According to r2SCAN meta-GGA, Sc-doped polar orthorhombic Hf0.5Zr0.5O2 (Pca2₁) with Sc on 6.25% of cation sites and charge-compensating vacancies on 1.56% of O sites (Hf15Zr15Sc2O63 SQS (one configuration), (111) film strained biaxially by +3%, collective polarization reversal, o-t-o path) (remark: not checked against measurements) has a ΔE_sw (switching barrier) of 19.0 meV per formula unit, an energy of the switched state relative to the initial state, with the dopant sites unchanged of 7.5 meV per formula unit and a P_s along c (ΔP/2) of 36.8 μC cm⁻². At the r²SCAN+rVV10 level, polar orthorhombic (Pca21) HfO2 with La on 6.25% of the cation sites and Ta on 6.25% of the cation sites (stress-free, one quasi-random Hf28La2Ta2O64 cell, lowest unconstrained path found for polarization reversal in 32 formula units) (remark: not checked against measurements; the saddle is unconfirmed) shows a ΔE_sw (switching barrier) of 36.7 meV per formula unit. At the DFT-LDA level, Ca-doped polar orthorhombic Hf0.5Zr0.5O2 (Pca2₁) with Ca on 3.12% of cation sites and charge-compensating vacancies on 1.56% of O sites (uniform cation-plane-crossing switching path through Pbcm (oxygen crosses), (111) film, ε_biax = +2%, one quasirandom Zr16Hf15CaO63 cell) (remark: not checked against measurements) shows a ΔE_sw (switching barrier) of 158.1 meV per formula unit, an energy of the switched state relative to the initial state, with the dopant sites unchanged of -0.6 meV per formula unit and a P_s along c (ΔP/2) of 68.8 μC cm⁻². According to HSE06 on r²SCAN+rVV10 geometries, polar orthorhombic (Pca21) ZrO2 with Sr on 3.12% of the cation sites and compensating vacancies on 1.56% of the O sites ((001) film at +3% biaxial strain, one quasi-random Zr31SrO63 cell, uniform polarization reversal with the polar and spacer layers swapping roles) (remark: not checked against measurements; the path passes a structure below both polar states; may be too low, as this method's own top may lie elsewhere) has a ΔE_sw (switching barrier) of 2.1 meV per formula unit.